Crystal  Case  Functional  Remark  Result
CHCCC* dissociation to CCCC* + H* at the (10-15) surface of ruthenium  -  harmonic transition-state theory on RPBE//rev-vdW-DF2  -  log10(k1/s⁻¹), forward step, T = 200 °C 5.7; log10(k1/s⁻¹), forward step, T = 300 °C 7.0; log10(k1/s⁻¹), forward step, T = 400 °C 7.8; lg(k_rev/s⁻¹) at 300 °C, site-normalised, unit coverages 6.2
HCl decomposition (HCl* → Cl* + H*) over N-modified Mo(110) with 8.0 N adatoms per nm²  1.12 nm² surface supercell  harmonic transition-state theory on rev-vdW-DF2  this method missed its lab check on clean surfaces' barriers; an adsorbed state may be short-lived  log10(k1/s⁻¹), forward step, T = 200 °C 6.7; log10(k1/s⁻¹), forward step, T = 300 °C 7.7; log10(k1/s⁻¹), forward step, T = 400 °C 8.3